Calculated properties

crystal & case & method & remark & net Bader charge on Ag in the relaxed resting position [e] & Bader volume of Ag at its equilibrium site [Å³] & magnetic moment of Ag at rest (not at a saddle point) [Bohr magnetons] & separation of the silver atom from its closest neighbor in the relaxed state [Å] \\
\hline
Ag interstitial in a-Ta50Si20N30 & initially placed in the largest voids and relaxed, averaged over sites & r²SCAN & a learned potential made the glass & -0.64 & 18.3 & 0.0 & 2.42 \\